[DFT (r2SCAN)] Ru (P6_3/mmc, no. 194), ordered alloy with Li on 1 of 16 Ru sites, P-6m2 Ru15Li cell, zero net charge, [0001] tensile loading, transverse and shear stresses relaxed (remark: run without spin, though a magnetic state lies lower at the highest stress): lateral strain normal to both the tensile axis and [2-1-10] at 1% elongation = -0.2 %, lateral strain normal to both the tensile axis and [2-1-10] at 2.5% elongation = -0.6 %, lateral strain normal to both the tensile axis and [2-1-10] at 5% elongation = -1.1 %, lateral strain normal to both the tensile axis and [2-1-10] at 7.5% elongation = -1.5 %, lateral strain normal to both the tensile axis and [2-1-10] at 10% elongation = -1.9 %, lateral strain normal to both the tensile axis and [2-1-10] at 12.5% elongation = -2.3 %